With r²SCAN+rVV10, we obtain for the band of the bend of SiH bonded to Ru and three Si (the lower in wavenumber of 2 such; one mode per cell) at the reacting site after the step Si-H* + RuCp2 → Si-Ru(C5H5)* + CpH on H/Si(100)-(2×1) at 1 ML coverage (one H on each dimerized Si) (computational cell 1.2 nm² in area) (remark: the product may have lower forms) a harmonic frequency ω of 618 cm-1 and a ν̃_harm with H replaced by ²H of 453 cm-1.